Calculated properties

Calculations on an O atom (bonded to C; one of 5 alike) of intact adsorbed Mo(CO)6 on amorphous HfO2 surface at a coverage of 6.7 F atoms per nm² (coverage 0.84 per nm²) with PBEsol ΔSCF on r2SCAN+rVV10 geometries (remark: not checked against measurements; one small patch, and a learned potential made the glass; the surface is metastable, as it has a lower form) yield a ΔEB(O 1s) vs. O bonded to C in gas-phase molybdenum hexacarbonyl of -0.03 eV.

With r2SCAN ΔSCF on r2SCAN+rVV10 geometries, we obtain for an O atom (in OH; bonded to H, and to 2 Si of the surface) of reacted H2O2 (split into 2 × OH (on Si)) on Cl/Si0.5Ge0.5(100)-(2×1) with two Cl per dimer, one on each atom (coverage 0.82 per nm²) (remark: not checked against measurements; one random arrangement of the alloy; other products may be lower) an O 1s binding energy shift relative to the O atom bonded to H and O in gas-phase H2O2 of -2.39 eV, a ΔEB^IS(O 1s) with respect to O bound to H and O in gaseous H2O2 of 0.99 eV and an O 1s CLS final-state component relative to gas-phase H2O2 O bound to H and O of -3.38 eV.

With HSE06 ΔSCF on r2SCAN geometries, we obtain for Sc at the La position (Sc_La) in hexagonal lanthanum oxide (P-3m1, #164) (charge 0, atom: O with 5 La at 2.51 to 2.75 Å and 1 Sc at 3.23 Å, 3.2 Å from the defect) (remark: such values missed their lab check) an O 1s XPS chemical shift vs. the equivalent site in the defect-free crystal of -0.18 eV and an O 1s binding energy minus its site-averaged value in the defect-free lattice of -0.45 eV.

Calculations on an O atom (neighbours Ga at 1.87 Å (which has 5 O), Ga at 1.89 Å (6 O), Ga at 1.99 Å (4 O); 3.58 Å from the defect) at interstitial H (charge -1; as H on metal; nearest metals Ga at 1.6 Å, Zn at 2.0 Å, Ga at 3.1 Å, Zn at 3.1 Å and Zn at 3.2 Å) in amorphous Ga-Zn oxide (Ga:Zn = 5:1) with r2SCAN ΔSCF (remark: not checked against measurements; a learned potential made the glass; usually not the lowest form at this charge; includes a lasting rearrangement of the glass; without the cell's charged background, about 0.2 eV higher per unit of positive charge) yield an O 1s core-level shift (CLS) from the mean O binding energy in the pristine film of -0.70 eV.

With HSE06 ΔSCF on r2SCAN+rVV10 geometries, we obtain for an O atom (in a molecule with no bond to the surface; bonded to C and Si; accepting an H bond from O; one of 3 alike) of intact adsorbed SiMe(OMe)3 on α-cristobalite SiO2(101) with 4.9 single silanols per nm² (coverage 0.61 per nm²) (remark: not checked against measurements) a core-level O 1s binding-energy shift (relative to O bonded to C and Si in gaseous SiMe(OMe)3) of 0.78 eV.